First-principles data

With DFT (PBE), we obtain for cubic calcium titanate a unit-cell edge length a of 3.882 angstrom, a mass density of 3.858 g/cm3 and a nearest-neighbor distance averaged over all atoms of 2.102 angstrom. Experimentally, it has a = 3.81 Å (perovskite (E2_1), indexed as cubic perovskite type). Experimentally, CaTiO3 (orthorhombic perovskite, Pnma) has a density of 4.03 g/cm³ (from X-ray cell).